First-principles data

[r²SCAN] Sr-åkermanite (Sr2MgSi2O7) in P-421m: average on-site force constant of Sr = 112 N/m, average on-site force constant of Mg = 233 N/m, average on-site force constant of Si = 757 N/m, average on-site force constant of O = 295 N/m
[r2SCAN+rVV10] C2H8ONI in P-1: average on-site force constant of C = 829 N/m, average on-site force constant of H = 241 N/m, average on-site force constant of O = 491 N/m, average on-site force constant of N = 957 N/m, average on-site force constant of I = 31 N/m